When the β-sodium gallate(010) surface (3.6 Å thick) is calculated with PBEsol+D3, the valence band maximum below the vacuum level is 5.3 eV.
When the monoclinic MgHgZnTe3(010) surface (Cm) (8.9 Å thick) is calculated with DFT (LDA), the valence band maximum below the vacuum level is 5.5 eV.
When the monoclinic AgZnInSe3(010) surface (Cm) (4.1 Å thick) is calculated with optB88-vdW, the valence band maximum below the vacuum level is 5.7 eV.
When the rhombohedral ordered In0.5Ga0.5O(11-20) surface (R-3m) (6.0 Å thick) is calculated with DFT-PBEsol, the valence band maximum below the vacuum level is 4.5 eV.
We ran HSE12s on the (0001) surface of hexagonal YH3O3 (P63/m) (8.7 Å film) and found that its valence band maximum below the vacuum level is 6.7 eV.
We ran BLYP on the (11-20) surface of Li6AsSb (P-6m2) (4.5 Å film) and found that its valence band maximum below the vacuum level is 2.8 eV.
We ran TASK on the (101) surface of PdS (P42/mmc) (15.1 Å film) and found that its valence band maximum below the vacuum level is 5.5 eV.
When the (100) surface of Cd2HgTe3 (Pmn21) (9.2 Å film) is calculated with optB88-vdW, the valence band maximum below the vacuum level is 5.3 eV.
We ran optB88-vdW on a (11-20) slab of hexagonal lead telluride (PbTe) (P63/mmc) (13.5 Å thick) and found that its valence band maximum below the vacuum level is 4.7 eV. In the lab, PbTe (Fm-3m) shows an ionisation energy of 4.9 eV (photoemission threshold).
When the monoclinic TeSe5(100) surface (C2) (15.8 Å thick) is calculated with DFT-PBEsol, the valence band maximum below the vacuum level is 5.5 eV.
When a 2D sheet of rhenium ditelluride (ReTe2) is calculated with HISS, the valence band maximum below the vacuum level is 5.3 eV.
When a (0001) film of AcAt3 (about 12 Å thick, with Cl for the outermost At) is calculated with DFT-HSE06, the valence band maximum below the vacuum level is 5.3 eV.
When the monoclinic AcHO2(100) surface (P21) (12.7 Å thick) is calculated with MS2, the valence band maximum below the vacuum level is 4.6 eV.
We ran DFT-HSE06 on the monoclinic Cd3ZnS3Te(010) surface (Cm) (10.3 Å thick) and found that its valence band maximum below the vacuum level is 6.2 eV.
When a (100) slab of tetragonal barium thioaluminate (BaAl2S4) (P4/nbm) (11.5 Å thick) is calculated with DFT-PBEsol, the valence band maximum below the vacuum level is 6.2 eV.
We ran DFT-r2SCAN on the (001) surface of In2BiTe (Cmcm) (12.3 Å film) and found that its valence band maximum below the vacuum level is 4.2 eV.